## NbAlO4 in Cmc2_1, #36
DFT-PBE results
formation energy from the elements: -2.62 eV per atom